{"formula": "rhombohedral Mo3N2", "sg": "R-3m, No. 166", "xc": "HSE06", "calculated band gap [eV]": 0.0}
{"formula": "tetragonal AuZn4Ga", "sg": "P4/mmm, No. 123", "case": "(1 1 0) facet, thickness t = 7.3 Å", "xc": "r²SCAN+SOC", "remark": "doubtful", "DOS within ~0.2 eV of EF [states/eV per atom]": 0.225}
{"formula": "tetragonal TiTaRuAl5", "sg": "P4/mmm, No. 123", "xc": "TPSS", "DOS within ~0.4 eV of EF [states/eV per atom]": 0.641}
{"formula": "monoclinic CuC4N2H4Cl2", "sg": "C2/m, No. 12", "case": "2D sheet, 3L", "xc": "BEEF-vdW", "remark": "doubtful: the run may have ended in a false, metastable or unconverged electronic or spin state", "electron affinity (EA) [eV]": 5.4}